Simulation summary

Crystal, Space group, System, Method, E_vac − E_CBM [eV]
4H-lead(II) iodide, -, "sheet, 4 ML", PBEsol+D3, 3.77
Na2ThAg2Se4 (001) surface, "C2/m, #12", 6.9 Å thick film, PBEsol, 2.43